Task: estimate the PET-OMat-S (machine-learned potential) result for B substituting for Ge (site 10 of 12) in SnGe3 (space group Cm) (1 in 36).
Answer: substitution energy E_sub 1.46 eV

Q: What does DFT (PBEsol) give for substitutional S on the Te site in cubic Be₃ZnTe₄ (space group P4̄3m) (1 out of 32)?
A: The substitution energy E_sub is -0.86 eV.

Q: What does TM give for In substituting for Ga in V6CrGa (space group Pm-3) (1 in 4) (remark: doubtful: it includes the strain energy of another functional's geometry)?
A: The substitution energy E_sub is 1.57 eV.

Q: What does DFT-LDA give for B substituting for Al (site 3 of 3) in In4GaAl3N8 (space group P3m1) (1 in 9) (remark: doubtful: it includes the strain energy of another functional's geometry)?
A: The substitution energy E_sub is 3.20 eV.

Task: estimate the DFT (r2SCAN) result for substitutional Sc on the Hf site (site 2 of 2) in monoclinic Sr₃CaHf₄O₁₂ (space group Pm) (1 out of 8) (remark: doubtful).
Answer: substitution energy E_sub 3.18 eV

Task: estimate the DFT (PBEsol) result for substitutional Sc on the Sr site (14-fold site) in hexagonal Ba₂Sr₃InGa₅ (space group P6̄m2) (1 out of 12).
Answer: substitution energy E_sub 0.52 eV

Q: What does r2SCAN+rVV10 give for substitutional Au on the Pd site in tetragonal CoPdZn₆ (space group P4/mmm) (1 out of 4)?
A: The substitution energy E_sub is 0.95 eV.

Q: What does BEEF-vdW give for substitutional Y on the Ti site in ilmenite-type zinc metatitanate (1 out of 8) (remark: doubtful: it includes the strain energy of another functional's geometry)?
A: The substitution energy E_sub is 1.84 eV.

Task: estimate the DFT-LDA result for substitutional Se on the I site (1-fold site) in triclinic TeI₄ (tellurium tetraiodide) (space group P1̄) (1 out of 24) (remark: doubtful: it includes the strain energy of another functional's geometry).
Answer: substitution energy E_sub 1.83 eV

Task: estimate the DFT (PBEsol) result for Ga substituting for Zn in MgHg2ZnS4 (space group R3m) (1 in 4).
Answer: substitution energy E_sub 0.85 eV

Task: estimate the r2SCAN+SOC result for Al substituting for Si (site 5 of 7) in GeSi15 (space group R3) (1 in 30).
Answer: substitution energy E_sub 0.40 eV

Task: estimate the r2SCAN+rVV10 result for Pb substituting for V in MgV2O4 (space group I41/amd) (1 in 8) (remark: doubtful: it includes the strain energy of another functional's geometry).
Answer: substitution energy E_sub 5.27 eV

Q: What does DFT (r2SCAN) give for Ti substituting for Ge in Ge2N2O (space group Cm) (1 in 12)?
A: The substitution energy E_sub is -3.17 eV.

Q: What does hybrid DFT (HSE06) give for substitutional Ti on the Sn site in chalcopyrite zinc tin arsenide (space group I4̄2d) (1 out of 8)?
A: The substitution energy E_sub is -0.28 eV.

Task: estimate the DFT-LDA result for substitutional Ga on the In site (site 3 of 5) in triclinic In₅AlN₅As (space group P1) (1 out of 10) (remark: doubtful: it includes the strain energy of another functional's geometry).
Answer: substitution energy E_sub -0.23 eV

Task: estimate the PET-MAD-S 1.6 (machine-learned potential) result for substitutional Cu on the Zn site (site 6 of 8) in monoclinic ordered ZnS₀.₃₇₅Te₀.₆₂₅ (space group Pm) (1 out of 16).
Answer: substitution energy E_sub 1.12 eV

Task: estimate the r2SCAN+D3(BJ)-ATM result for substitutional Br on the Cl site in rhombohedral Ba₂AuO₂Cl (space group R3̄m) (1 out of 7).
Answer: substitution energy E_sub 0.38 eV

Q: What does r2SCAN+SOC give for substitutional Ba on the La site in hexagonal LaNi₂In (space group P6₃/mmc) (1 out of 8) (remark: doubtful: it includes the strain energy of another functional's geometry)?
A: The substitution energy E_sub is 1.09 eV.

Task: estimate the hybrid DFT (HSE06) result for substitutional As on the Te site in monoclinic Cd₂HgSeTe₂ (space group C2) (1 out of 8) (remark: doubtful: it includes the strain energy of another functional's geometry).
Answer: substitution energy E_sub 1.52 eV

Q: What does DFT (PBEsol) give for substitutional P on the As site (site 1 of 3) in monoclinic In₂Ga₄As₅Sb (space group C2) (1 out of 10) (remark: doubtful: it relaxed to a cell whose proportions differ from the given one's by over 8%)?
A: The substitution energy E_sub is -0.03 eV.

Q: What does DFT (r2SCAN) give for substitutional Se on the Ge site in scheelite-type zirconium germanate (1 out of 4)?
A: The substitution energy E_sub is 5.01 eV.

Q: What does hybrid DFT (HSE06) give for substitutional As on the N site (next to 3 Mo and 3 V) in trigonal V₃Mo₅N₈ (space group P3̄m1) (1 out of 16)?
A: The substitution energy E_sub is 3.54 eV.

Q: What does r2SCAN+SOC give for As substituting for N in Ti4BN2 (space group Cmcm) (1 in 12) (remark: doubtful: it includes the strain energy of another functional's geometry)?
A: The substitution energy E_sub is 5.11 eV.

Q: What does hybrid DFT (HSE06) give for substitutional C on the Si site in hexagonal molybdenum disilicide (1 out of 18) (remark: doubtful: it includes the strain energy of another functional's geometry)?
A: The substitution energy E_sub is 4.15 eV.